Computed values

Formula	Case	Functional	Remark	per-cell infrared absorption intensity for light polarized normal to the surface [km/mol]
low-cristobalite SiO2(101) (single-silanol coverage: 4.9 nm⁻²)	band of the antisymmetric N-C stretch of CH3 bonded to N (mixed with the rock of CH3 bonded to N; 2 modes per cell) at the reacting site after the step O-SiMe3* + Sn(NMe2)4 → O-Sn(NMe2)3* + SiMe3(NMe2) (earlier: SiMe3(NMe2) binds at O-H and loses NMe2 as HNMe2), 1.6 nm² cell	DFT-PBEsol	not checked against measurements; the product may have lower forms	73